Calculated properties

formula  space group  system  theory  formation energy per atom [eV per atom]
chalcopyrite AlCuS₂  -  -  r2SCAN+rVV10  -0.97
Al₂Cr₃C  P4₁32  spin polarisation off  r²SCAN  0.05